{"compound": "Ba2Bi2O2Te3(2 0 -1)", "space_group": "#12", "method": "r²SCAN+rVV10", "surface energy σ [J/m²]": 0.35}
{"compound": "Mn13Fe3(2 1 1)", "space_group": "#38", "method": "r2SCAN meta-GGA", "surface energy σ [J/m²]": 1.94}
{"compound": "Zr5Al3N(21-30)", "space_group": "#193", "method": "r2SCAN meta-GGA", "surface energy σ [J/m²]": 1.92}
{"compound": "Y2Se3 (diyttrium triselenide)", "space_group": "#70", "system": "(1 0 0) face", "method": "r²SCAN+rVV10", "surface energy σ [J/m²]": 0.61}